DFT results

| compound | theory | remark | base-10 logarithm of the membrane-crossing rate per opening in s⁻¹ from the gas phase at 1 bar and 25 °C | log10 of the pre-exponential term of the membrane-crossing rate in s⁻¹ per pore, from feed gas at 1 bar and 25 °C | base-10 logarithm of the membrane-crossing rate per opening in s⁻¹ from the gas phase at 1 bar and 400 °C | log10 of the pre-exponential term of the membrane-crossing rate in s⁻¹ per pore, from feed gas at 1 bar and 400 °C |
|---|---|---|---|---|---|---|
| one CO2 molecule on free-standing monolayer h-BN with a four-atom hole (one N and its three neighbours) whose 6 rim atoms are replaced by O | transition-state theory on r2SCAN+rVV10 | not checked against measurements; rough, by a factor of ten or more; no tunnelling | -1.1 | 4.3 | 2.5 | 4.9 |